According to GFN1-xTB (tight binding), SnSi4C5 (space group Imm2) (-1.5% biaxial strain in the (001) plane) has a volume of 11.4 Å³/atom.
According to PBE, ordered Sr₂Hg₀.₅Cd₀.₅Ge (space group R-3m) (-3% (11-20) biaxial strain) has a volume of 30.0 Å³/atom.